DFT results

hybrid DFT (HSE06) gives Sb2TeS2 (R3m) a calculated electronic band gap of 1.05 eV.